Calculated properties

Compound	Space group	Method	Mean atomic volume [Å³ per atom]
tetragonal Bi3Ba7O2	I4/mmm	r2SCAN+rVV10	34.8
rhombohedral SnInNi3Se2	R-3m	PBEsol	16.6